Within DFT (r2SCAN), Ba2Cu2HfSeS4 (#12) is found to have an average nearest-neighbor distance for sulfur atoms of 2.313 Å and an average nearest-neighbor distance for selenium atoms of 2.444 Å.